Computed values

At the MS0 level, Ag2SrS2 (P-3m1) shows a CBM effective mass of 0.20 m₀. According to rSCAN, AlIn2N3 (P3m1) has a CBM effective mass of 0.12 m₀. At the SG4 level, TlNO2 (P3121) ((0001) in-plane biaxial strain of +2.4%) shows a CBM effective mass of 1.17 m₀. According to MS1, ZrCa2O4 (I4/mmm) (remark: doubtful) has a CBM effective mass of 0.55 m₀. At the rVV10 level, C26H26Br2N2Se3 (P-1) shows a CBM effective mass of 1.65 m₀. At the r2SCAN level, HfGeO4 (Cmmm) shows a CBM effective mass of 0.36 m₀. At the vdW-DF2 level, rhombohedral perovskite AlLaO3 shows a CBM effective mass of 0.97 m₀. At the PBEsol level, Hf6N6TeS2 (P-31m) shows a CBM effective mass of 0.42 m₀. According to SCAN, ordered Hf0.75Ti0.25O2 (P-4m2) (same cell size and shape as Hf3ZrO8) has a CBM effective mass of 1.40 m₀. According to HSE06, SrCu2O2 (I41/amd) (+2% biaxial strain in the (100) plane) (remark: doubtful: two programs disagree under PBEsol) has a CBM effective mass of 0.57 m₀. At the HLE17 level, Mg4S2SeTe (P4/mmm) shows a CBM effective mass of 0.34 m₀. At the AM05 level, Mg4SSeTe2 (C2/m) (remark: doubtful) shows a CBM effective mass of 0.24 m₀. According to WC, Pb2CaTe3 (Immm) (same cell size and shape as CaSn2Te3) has a CBM effective mass of 0.15 m₀. According to r2SCAN+rVV10+SOC, Ga2Te2ClBr (Cm) (on the lattice of Al2Te2ClBr) has a CBM effective mass of 0.33 m₀. At the vdW-DF2 level, Ca2PtO4 (Cmmm) (at 12 GPa) shows a CBM effective mass of 1.02 m₀. According to PBEsol, ZnCdSn4O6 (Pm) (at 5 GPa) has a CBM effective mass of 0.45 m₀. According to LDA, Li5PTe (P4/mmm) (on the lattice of Li5PSe) has a CBM effective mass of 0.45 m₀. According to mTASK, Hg2Pb3SSe4 (R3m) has a CBM effective mass of 0.17 m₀. At the HSE06 level, Bi2Sb4O8BrCl (I4/mmm) (same cell size and shape as In2Sb4O8BrCl) shows a CBM effective mass of 0.30 m₀. According to HSE06, AlLaF6 (Fm-3m) (+1% [110] uniaxial strain) has a CBM effective mass of 0.63 m₀. According to PBEsol, CdAg2SiSe2Te2 (C2) has a CBM effective mass of 0.06 m₀. According to r2SCAN, SrZrO3 (Pnma) (+2% biaxial strain in the (100) plane) has a CBM effective mass of 0.66 m₀. At the BEEF-vdW level, Al3GaSbPAs2 (Imm2) (Imm2 site ordering, fraction of unlike pairs = 100%) shows a CBM effective mass of 0.13 m₀. According to TPSS, K5H4Cl (R-3m) (remark: doubtful) has a CBM effective mass of 0.68 m₀.